Calculated properties

WO2 (P42/mnm), on the lattice of SnO2
functional: GGA-PBEsol
mean NN distance: 2.013 angstrom
mean distance d_avg of the 6 nearest atoms from the W site: 2.079 angstrom